| Compound | Symmetry | System | Method | Result |
|---|---|---|---|---|
| Na2AgSbBr6 | Fm-3m | - | DFT-PBEsol | lowest zone-centre optic mode frequency (negative when imaginary) -59.40 cm^-1 |
| LuYO3 | P3m1 | - | DFT-PBE | lowest zone-centre optic mode frequency (negative when imaginary) 117.2 cm^-1 |
| BaAlSiH | P3m1 | - | DFT (LDA) | lowest zone-centre optic mode frequency (negative when imaginary) 148.9 cm^-1 |
| WSSe | - | atomically thin sheet, isotropic in-plane strain of +1.2% | GFN1-xTB (tight binding) | lowest zone-centre optic mode frequency (negative when imaginary) 209.9 cm^-1 |
| NbCuCo2 | P4/mmm | - | DFT-PBEsol | lowest zone-centre optic mode frequency (negative when imaginary) 157.1 cm^-1 |
| BaCoFeAs2 | I-4m2 | - | MACE-MPA-0 (machine-learned potential) | lowest zone-centre optic mode frequency (negative when imaginary) 97.22 cm^-1 |
| antiperovskite La3InN | Pm-3m | (001) biaxial strain, ε = -1% | DFT (r2SCAN) | lowest zone-centre optic mode frequency (negative when imaginary) 81.49 cm^-1 |
| CaMg2Bi2 | P-3m1 | uniaxially strained by +1% along [1-100] | DFT (r2SCAN) | lowest zone-centre optic mode frequency (negative when imaginary) 58.27 cm^-1 |
| TlCuO | Cmme | - | DFT-PBE | lowest zone-centre optic mode frequency (negative when imaginary) -39.16 cm^-1 |
| Al3As2Sb | P3m1 | uniaxially strained by -1.5% along [0001] | PET-MAD-S 1.6 (machine-learned potential) | lowest zone-centre optic mode frequency (negative when imaginary) 53.34 cm^-1 |
| Ba2ZrPbO6 | P4/mmm | (001) plane strained biaxially by +2.4%, remaining dimensions unchanged | DFT-PBEsol | lowest zone-centre optic mode frequency (negative when imaginary) 15.27 cm^-1 |
| Sc2O2S | P6_3/mmc | uniaxial ε_[1-100] = +1.5%, ε_⊥ = 0 | DFT-PBEsol | lowest zone-centre optic mode frequency (negative when imaginary) 95.37 cm^-1; mean electronic dielectric constant ε_∞ 6.449; static refractive index n(0) averaged over directions 2.539 |
| HfSiSe | P4/nmm | - | vdW-DF-cx | lowest zone-centre optic mode frequency (negative when imaginary) 97.78 cm^-1 |
| ordered W0.5Mo0.5S2 | P-6m2 | uniaxially strained by +3.6% along [0001] | PBE+D3(BJ) | lowest zone-centre optic mode frequency (negative when imaginary) 24.84 cm^-1; mean electronic dielectric constant ε_∞ 11.45 |
| Ge5Si | Imm2 | (001) biaxial strain, ε = +1.5% | Tersoff (force field) | lowest zone-centre optic mode frequency (negative when imaginary) 131.5 cm^-1 |
| ordered Sn0.5Si0.5O2 | P6_3mc | - | DFT-PBE | lowest zone-centre optic mode frequency (negative when imaginary) -145.7 cm^-1 |
| GaBP2 | R3m | (0001) biaxial strain, ε = +2% | DFT-PBE | lowest zone-centre optic mode frequency (negative when imaginary) 129.3 cm^-1 |
| 2H-SiC | - | - | DFT-PBE | lowest zone-centre optic mode frequency (negative when imaginary) 255.6 cm^-1 |
| ordered GaP0.5As0.5 | P3m1 | - | DFT-PBE | lowest zone-centre optic mode frequency (negative when imaginary) 65.54 cm^-1 |
| TlSbTe2 | R-3m | - | DFT-PBEsol | lowest zone-centre optic mode frequency (negative when imaginary) 54.06 cm^-1 |
| WN | P63mc | - | DFT-PBEsol | lowest zone-centre optic mode frequency (negative when imaginary) 83.63 cm^-1 |
| PbCaZrRuO6 | F-43m | - | SevenNet-l3i5 (machine-learned potential) | lowest zone-centre optic mode frequency (negative when imaginary) -176.9 cm^-1 |
| chalcopyrite BeSnP2 | - | - | DFT-PBEsol | lowest zone-centre optic mode frequency (negative when imaginary) 97.71 cm^-1 |
| Pd5AlI2 | - | sheet, -1.5% uniaxial strain in its plane, at right angles to a shortest lattice vector | DFT-PBEsol | lowest zone-centre optic mode frequency (negative when imaginary) 57.61 cm^-1 |